Computed values

Fe6In2SnSb (P-6m2, #187), FM | r2SCAN meta-GGA | cell volume per atom 17 Å³/atom
Au9In3Bi2Sb (R3, #146), at 8 GPa | MN15-L | average DOS within approximately ±0.4 eV of the Fermi level 0.313 states/eV per atom
indium(III) fluoride (R-3c, #167) | HSE06@PBE | calculated bandgap energy 6.4 eV; vs measured: band gap = 8.2 eV
Fe2Au6Li (C2/m, #12) | DFT (PBEsol) | formation energy 0.0 eV atom⁻¹
Ga3B5N7P (P3m1, #156) | r2SCAN meta-GGA | hole effective mass (harmonic mean over directions) 0.344 m_e
Lu2IrCo (P4/mmm, #123) | HSE06 hybrid DFT | calculated bandgap energy 0.0 eV
AuCu2Al (P4/mmm, #123) | DFT (PBEsol) | formation energy -0.2 eV atom⁻¹
Ti3Ir4 (I4/mmm) | r2SCAN meta-GGA | theoretical density 14.37 g cm⁻³ | average nearest-neighbor distance 2.573 Å | unit-cell edge length a 3.063 Å | lattice parameter c 22.48 Å | average distance from the Ir site to its first coordination shell 2.850 Å
MgAl2O4 spinel (Fd-3m), -1.5% biaxial strain in the (110) plane | r2SCAN meta-GGA | CBM effective mass 0.40 m_e
Ca6Al2O (Fm-3m, #225), using the Ca6In2O cell parameters | HISS | average DOS within approximately ±0.2 eV of the Fermi level 0.861 states/eV per atom
TaNbPd3 (P4mm) | OFR2 (remark: doubtful: it includes the strain energy of another functional's geometry) | formation energy -0.4 eV atom⁻¹
tetrachloromethane (Cmc21, #36) | HSE06+D3 | calculated smallest direct gap 6.302 eV